fluorinated α-Al$_2$O$_3$(0001), with 15.3 bridging F per nm², after replacing 4.4 O per nm² by 2 F each, 1.37 nm² cell
functional: r²SCAN+rVV10
remark: a rebuilt layer, which a real surface needn't reach
average Bader charge on added F atoms coordinated to 2 Al: -0.89 e
d_F-Al (avg.), added F bound to 2 Al: 1.814 Å

non-crystalline In-Zn oxide of metal composition In:Zn = 1:3, O atom (bonded to 1 In and 3 Zn; 3.06 Å from the defect) (the lower in coupling of 2 such) at an O vacancy (charge +2; the missing O was bonded to 1 In and 3 Zn; nearest metals In at 2.1 Å, Zn at 2.3 Å, Zn at 2.7 Å, Zn at 3.1 Å and Zn at 3.2 Å)
functional: LAK on r²SCAN geometries
remark: such values missed their lab check; a learned potential made the glass
C_Q(¹⁷O): -2.16 MHz

OH-covered monoclinic ZrO$_2$(-111) (2.3 terminal OH nm⁻², 2.3 bridging OH nm⁻², 2.3 H$_2$O nm⁻²), band of the Zr-O stretch of OH bonded to Zr (3 modes per cell), 1.3 nm² cell
functional: r²SCAN+rVV10
remark: not checked against measurements; less sure, as it couples to atoms that were held
infrared intensity I$_⊥$ (per cell, field perpendicular to the surface plane): 56 km/mol

non-crystalline In-Zn oxide of metal composition In:Zn = 2:1, Zn atom (bonded to 4 O; 3.98 Å from the defect) at an O vacancy (charge +2; the missing O was bonded to 3 In and 1 Zn; nearest metals In at 2.1 Å, In at 2.2 Å, Zn at 2.3 Å, In at 2.7 Å and Zn at 3.2 Å)
functional: r²SCAN
remark: such values missed their lab check; a learned potential made the glass; includes a lasting rearrangement of the glass
⁶⁷Zn C_Q: 31.9 MHz
asymmetry parameter of the nuclear quadrupole interaction: 0.66